## rhombohedral LaYCu2O6 in R32
r2SCAN meta-GGA results
remark: doubtful: the cell and its end members may not have kept one structure
energy of mixing from LaCuO3 and YCuO3 in the R-3c structure: 12.64 meV/atom